{"formula": "α-cristobalite SiO2(101) at a hydroxyl coverage of 4.9 nm⁻² (one OH per silanol Si)", "case": "reaction O-Ti(OEt)3* + H2O → O-Ti(OH)(OEt)2* + EtOH (co-reactant's ligand exchange; following O-H* + Ti(OEt)4 → O-Ti(OEt)3* + EtOH; the grafted Ti is bonded to one O of the surface), 1.63 nm² cell", "xc": "transition-state theory on HSE06-D3(BJ)//r²SCAN+rVV10 with a ωB97M-V cluster correction", "remark": "r2SCAN+rVV10 missed its lab check on barriers; the products lie above the transition state", "log10 of the rate constant of crossing the barrier in s⁻¹ (from the adsorbed state, 300 °C)": 9.5, "log10 of the rate constant of crossing the barrier in s⁻¹ (from the adsorbed state, 400 °C)": 9.9}